Calculations on V_N+H near the h-BN/1L-MoS$_2$ interface (1.8 Å into the h-BN from interface 1) with r2SCAN+rVV10 (remark: one site in one model; includes a wider rearrangement of the stack; its depth differs with its charge; not checked against measurements) yield an energy released on binding a free H atom, with the defect in charge state +1 both before and after of 1.73 eV, a ΔE$_b$ (positive if bound) vs. a free H atom, E$_F$ = (E$_{VBM}$ + E$_{CBM}$)/2 of monolayer MoS$_2$ of 2.22 eV and an atomic H binding energy (positive if bound), E$_F$ at the CBM of single-layer MoS$_2$ of 3.08 eV.

Calculations on an ordered monolayer of the carboxylic acid C8H8O2 (R-COOH → RCOO* + H*, R = benzyl, H* on a surface anion) on bare AlN(10-10) (4.32 molecules per nm², 2 per cell) with BEEF-vdW on rev-vdW-DF2 geometries (remark: not checked against measurements) yield an average reaction energy per adsorbate (uncoated surface and gas as reference, negative = favourable) of -4.10 eV.

With r2SCAN on HSE06 geometries, we obtain for F on O's site next to P on Si's site in Si2N2O (Cmc21) (charge +1, spin 1/2, about C1 symmetry, nucleus: N with 1 P at 1.65 Å and 2 Si at 1.77 to 1.78 Å, 1.65 Å from the atom with the most spin) a C$_Q$(¹⁴N) of -2.66 MHz and a Voronoi spin population of the atom of 0.134 electrons.

With ωB97M-V//ωB97X-D3(BJ), we obtain for gaseous CHF2CF2CH2F (name: 1,1,2,2,3-pentafluoropropane) (remark: the ion is at best metastable) a F 2p character of the excess-electron orbital in the fragmented anion of 76 %, a C 2p character of the excess-electron orbital in the fragmented anion of 20 % and a spatial extent (rms radius) of the excess-electron orbital in the fragmented anion of 1.6 Å.